Computed values

formula	space group	method	average first-shell bond length around the Sb site [Å]
Ag2AuSb4	C2/m	PBEsol	3.078